Computed values

ordered HfTe0.5S1.5 (P-3m1) by r2SCAN+rVV10 -> formation energy -1.6 eV per atom
MgBa2Ge2O7 (P-42_1m) by HSE06 -> formation energy -2.5 eV per atom
Nb6AlBi (P4/mmm) by PBEsol -> formation energy -0.1 eV per atom
PdBaGe (P2_13) by r2SCAN -> formation energy -0.8 eV per atom